DFT results

[r²SCAN] rhombohedral ScAlN2 (R-3m) (remark: doubtful: it includes the strain energy of another functional's geometry): energy relative to the ordered P4/mmm structure = -115.9 meV atom⁻¹